Calculated properties

compound & symmetry & system & functional & E$_{strain}$ [meV per atom] & direction-averaged in-plane stress σ$_{ip}$ (positive for tension) [GPa] \\
\hline
ordered BaZr$_{0.5}$Ti$_{0.5}$O$_{3}$ & P4/mmm, no. 123 & +2% biaxial strain in the (100) plane, other dimensions held & rigid-ion Morse (force field) & 13.28 & 7.349 \\